{"compound": "cadmium beryllium selenide CdBe2Se3", "space_group": "Fdd2, orthorhombic", "system": "point defect Cd_Se, 16b site (0.03, 0.42, 0.62)", "method": "r2SCAN with HSE06 band edges", "no. of unpaired electrons for defect charge +2": 0.00, "no. of unpaired electrons for defect charge +1": 1, "no. of unpaired electrons for defect charge 0": 0.00, "no. of unpaired electrons for defect charge -1": 1, "no. of unpaired electrons for defect charge -2": 0.00}
{"compound": "hexagonal La2O3", "space_group": "P-3m1, trigonal", "system": "point defect Pt_La", "method": "r2SCAN with HSE06 band edges", "remark": "further charges may be stable", "no. of unpaired electrons for defect charge +3": 2, "no. of unpaired electrons for defect charge +2": 1, "no. of unpaired electrons for defect charge +1": 0.00, "no. of unpaired electrons for defect charge -1": 0.00, "no. of unpaired electrons for defect charge -3": 0.00}
{"compound": "yttrium scandium nitride YSc2N3", "space_group": "P-3m1, trigonal", "system": "point defect Co_Sc", "method": "r2SCAN with HSE06 band edges", "no. of unpaired electrons for defect charge +1": 1, "no. of unpaired electrons for defect charge 0": 0.00, "no. of unpaired electrons for defect charge -1": 3}
{"compound": "gallium nitride GaN", "system": "point defect Ta_Ga", "method": "r2SCAN with HSE06 band edges", "remark": "further charges may be stable", "no. of unpaired electrons for defect charge +2": 0.00, "no. of unpaired electrons for defect charge +1": 1}